bilayer of α-In2Se3-type In2S3 (fourfold side down) on α-In2Se3-type In2S3 (fourfold side up) midway between AcBbA BcCaB and AcBbA CaAbC stacking, anion sites in capitals, lowest plane first, at a biaxial strain of -4%
functional: r2SCAN+rVV10
remark: not checked against measurements; a layer's own planes slip at some shifts, so it may keep its form only by symmetry
energy relative to AcBbA BcCaB stacking: 15.07 meV per unit cell
interlayer spacing between the facing atomic planes: 3.200 Å